Calculated properties

compound	space group	case	functional	result
Tl2SiF6	Fm-3m	-3% biaxial strain in the (111) plane	rev-vdW-DF2	theoretical smallest direct gap 4.791 eV
Sr2TiVO6	P4/mmm	+1.6% biaxial strain in the (100) plane	DFT (PBE)	magnetic moment per atom 0.10 μ_B/atom